DFT results

ligand redistribution WCl6(g) + SiH(CH3)3(g) → WHCl5(g) + SiCl(CH3)3(g) by transition-state theory with Eckart tunneling on ωB97M-V//ωB97X-D3(BJ) (remark: not checked against measurements; part of the path wasn't followed, so the barrier may be higher) -> log10 of the reaction efficiency k/k_coll at 100 °C in the high-pressure limit -11.4, log10 of the reaction efficiency k/k_coll at 200 °C in the high-pressure limit -10.1, log10 of the reaction efficiency k/k_coll at 300 °C in the high-pressure limit -9.2, log10 of the reaction efficiency k/k_coll at 400 °C in the high-pressure limit -8.5
bare W(110) surface, reaction [C2H5O]* + MoOCl4 → Cl* + [C2H5O]MoOCl3 at a full inhibitor layer of ethanol (bound by EtOH → C2H5O* + ½ H2; 6.7 per nm²), 1.48 nm² supercell, gas pressure 10 Pa by transition-state theory on r2SCAN+rVV10 (remark: not checked against measurements; a lower path may exist; each molecule is taken to wait as the bound ion; with estimated vibrations) -> log10 γ (γ = reaction probability per collision) at 400 °C 0.0